{"formula": "α-Al2O3", "case": "Zn-F pair (Zn_Al–F_O), charge -1, spin 1/2, about C1 symmetry, nucleus: O with 4 Al at 1.86 to 1.98 Å, 3.17 Å from the atom with the most spin", "xc": "DFT-HSE06", "remark": "this charge is never the stable one", "principal ¹⁷O hyperfine value (smallest in size) [MHz]": -93.6, "principal ¹⁷O hyperfine value (middle in size) [MHz]": -93.8, "principal ¹⁷O hyperfine value (largest in size) [MHz]": -111, "core-polarization part of the isotropic ¹⁷O hyperfine coupling [MHz]": 2.68}